We ran vdW-DF on a neutral V_N center in Ti₃Ga₂N (P4₁32) (supercell size: 24 atoms) and found that its N(E) within ~0.4 eV of EF is 0.822 states/eV per atom.